r2SCAN on r2SCAN+rVV10 geometries run on (2×2)-O_fcc/Ir(111) at θ_O = 0.25, Br atom (bonded to Si) of intact adsorbed SiBr4, θ = 0.98 nm⁻² (remark: at best metastable, as a reacted form is lower) finished: initial-state Bader charge of Br (no core hole) = -0.63 e, QTAIM charge of Br in the presence of the core hole, including the hole's charge = 0.00 e, Bader electrons gained by the adsorbate upon core-hole creation (overestimates the charge transfer) = 0.72